Simulation summary

At the r2SCAN+rVV10 level, BaC$_2$S$_2$O$_6$F$_6$ (space group C2/c, no. 15) shows a calculated band gap of 7.28 eV.